Calculated properties

According to SevenNet-l3i5 (machine-learned potential), Sc$_{2}$Co$_{3}$Fe in P6$_{3}$/mmc, no. 194 has a volume of 13.7 Å³/atom.